We ran r2SCAN+rVV10 on the 121Sb Mössbauer spectrum of Sb2Se (P21/m) and found that its average isomer shift relative to InSb is -3.31 mm/s.